DFT results

MoP [P-6m2], at 600 K by r2SCAN meta-GGA -> frequency below which heat is carried (50%) 121 cm-1, frequency below which heat is carried (90%) 228 cm-1
ZnO [P3m1] by r2SCAN meta-GGA -> highest phonon frequency 563 cm-1, highest longitudinal phonon frequency at gamma 562 cm-1, mean phonon frequency 319 cm-1, Debye temperature of the mean phonon frequency 611 K, widest phonon gap 118 cm-1, zero point energy 59.2 meV/atom [experiment: ZnO (wurtzite, P63mc): zone-centre LO phonon = 574 cm⁻¹ (A1, bulk, Raman); ZnO (zincite, P63mc): Debye temperature = 410 K (polycrystal, 298 K, from elastic constants, 99% dense)]
Sr2CaO3 [No. 164], hole transport by r2SCAN + SOC -> highest power factor over relaxation time (300 K) 27 ×10¹⁰ W/(m K² s), highest power factor over relaxation time (600 K) 69 ×10¹⁰ W/(m K² s), highest power factor over relaxation time (900 K) 84 ×10¹⁰ W/(m K² s)
BaSr3Sb2O [No. 107] by HSE06 + SOC -> undoped carriers of each sign (600 K) 3.6e+14 per cm³, undoped carriers of each sign (900 K) 2.9e+16 per cm³